First-principles data

We ran RPBE//rev-vdW-DF2 on CO$_{2}$ dissociation to CO + O on Ru(0001) with 5.9 preadsorbed CO per nm² (1.02 nm² cell) (remark: not checked against measurements) and found that its reaction energy (each species adsorbed separately) is -1.39 eV.
We ran optB88-vdW//r2SCAN+rVV10 on the reaction [C5H7O2]* + Mo(PhEt)2 → [C5H7O2]Mo(PhEt)* + PhEt (Mo(PhEt)2 = bis(ethylbenzene)molybdenum) at a full inhibitor layer of acetylacetone (enol) (bound by Hacac → C5H7O2* + ½ H2; 3.3 per nm²), less one molecule per cell, on bare molybdenum(110) (1.54 nm² cell) (remark: not checked against measurements; a spectator ligand has slipped on or left its metal) and found that its reaction energy (from the separated reactants to the adsorbed products) is -0.81 eV.
We ran RPBE//r2SCAN+rVV10 on the etch step *Sr + *OH + HBr(g) → *Sr-Br + H2O(g) (HBr turning OH into H2O, with its Br going to Sr; once the site has reacted with 1 HBr) on bare tetragonal SrTiO3(001), SrO-ended (1.21 nm² cell) (remark: not checked against measurements) and found that its reaction energy (from the separated reactants to the separated products) is -1.16 eV.
When the reaction Ti(Cp)* → Ti* + (Cp)* on Si-terminated C54-TiSi2(111) is calculated with rev-vdW-DF2 (remark: this method puts whole depositions too far uphill; the surface itself rearranges), the reaction energy (each species adsorbed separately) is 1.96 eV.
When the reaction MoO2Cl2 → MoO2Cl* + Cl* at a full inhibitor layer of (dimethylamino)trimethylsilane (bound by SiMe3(NMe2) → SiC5H14N* + ½ H2; 2.0 per nm²) on bare cobalt(0001) (1.47 nm² cell) is calculated with r2SCAN+rVV10 (remark: not checked against measurements), the reaction energy (from the separated reactants to the adsorbed products) is -3.03 eV.
We ran optB88-vdW//rev-vdW-DF2 on the reaction Al(CH3CH(CH2)CH3)(acac)* → Al(CH3CH(CH2)CH3)* + acac* on Al-terminated RuAl(100) (acac: acetylacetonate) (remark: this method puts whole depositions too far uphill) and found that its reaction energy (each species adsorbed separately) is 2.09 eV.
When the decomposition of adsorbed Al(CH$_{3}$CH(CH$_{2}$)CH$_{3}$)3I to adsorbed Al(CH$_{3}$CH(CH$_{2}$)CH$_{3}$)2I and adsorbed CH$_{3}$CH(CH$_{2}$)CH$_{3}$ on Al$_{3}$Ta(110) with Al termination is calculated with optB88-vdW//rev-vdW-DF2 (remark: this method puts whole depositions too far uphill), the reaction energy (each species adsorbed separately) is -0.27 eV.
When the reaction TiI4 → TiI3* + I* on bare (100) face of TiN (1.16 nm² cell) is calculated with rev-vdW-DF2//r2SCAN+rVV10 (remark: not checked against measurements), the reaction energy (from the separated reactants to the adsorbed products) is -3.14 eV.